Simulation summary

[r2SCAN] CuAlTeS (I212121, No. 24): isochoric specific heat capacity (298 K) = 0.363 J/g·K